r2SCAN+rVV10//rev-vdW-DF2 gives the reaction Ti(N(CH3)2)2(NH)Cl* → Ti(N(CH3)2)2NCl* + H* on N/Ti-terminated TiN(100) (remark: the same calculation in rev-vdW-DF2 missed its lab check) an intrinsic activation energy of the surface step, from the adsorbed reactant of 1.62 eV.